Calculated properties

Compound; Space group; System; Method; Remark; ¹⁷O A-tensor eigenvalue of smallest magnitude [MHz]; ¹⁷O principal hyperfine coupling constant (middle by magnitude) [MHz]; ¹⁷O HFC principal value A_ii (greatest in magnitude) [MHz]; Core-polarization contribution to the ¹⁷O isotropic hyperfine coupling constant [MHz]
orthorhombic hafnia (HfO2); Pca21; vacancy-carbon pair (Vac_O–C_O), charge +1, spin 1/2, on the O site with 4 Hf at a mean 2.18 Å and the O site with 4 Hf at a mean 2.18 Å, about C1 symmetry, nucleus: O with 3 Hf at 2.02 to 2.21 Å, 2.51 Å from the atom with the most spin; HSE06 hybrid DFT; "this charge is never the stable one; the electron may be partly the host's own"; -29.1; -29.4; -65.5; 9.64
rock-salt magnesia; -; zirconium-on-magnesium substitution (Zr_Mg), charge 0, spin 1, about D4h symmetry, nucleus: O with 5 Mg at 1.98 to 2.12 Å and 1 Zr at 2.28 Å, 2.28 Å from the atom with the most spin, mean of 2 alike; HSE06 hybrid DFT; -; -3.41; -3.41; 6.42; 3.29
ordered Hf0.5Zr0.5O2; Pc; oxygen-silicon pair (O_i–Si_Hf), polar orthorhombic phase, Hf and Zr in alternate (001) planes, charge +1, spin 1/2, about C1 symmetry, nucleus: O with 2 Zr at 2.11 to 2.29 Å and 2 Hf at 2.16 to 2.27 Å, 3.51 Å from the atom with the most spin; HSE06 hybrid DFT; this charge is never the stable one; -2.51; -2.54; -15.8; 3.55
alpha-Al2O3; R-3c; Zn on Al's site next to interstitial Cu, charge +1, spin 1/2, about C1 symmetry, nucleus: O with 4 Al at 1.93 to 2.08 Å and 1 Cu at 1.96 Å, 1.96 Å from the atom with the most spin; HSE06 hybrid DFT; -; -18.6; -18.7; -61.7; 11.0
monoclinic zirconium dioxide; -; niobium-fluorine pair (Nb_Zr–F_O), charge +1, spin 1/2, on the O site with 3 Zr at a mean 2.09 Å, about C1 symmetry, nucleus: O with 1 Nb at 2.08 Å and 3 Zr at 2.19 to 2.29 Å, 2.08 Å from the atom with the most spin; HSE06 hybrid DFT; -; 5.92; -5.95; 6.68; 1.63
cubic yttria; Ia-3; hydrogen-aluminum pair (H_i–Al_Y), charge 0, spin 1/2, on the Y site with 6 O at a mean 2.28 Å, about C1 symmetry, nucleus: O with 4 Y at 2.25 to 2.29 Å, 2.59 Å from the atom with the most spin; HSE06 hybrid DFT; this charge is never the stable one; -5.32; -5.36; -24.6; 5.24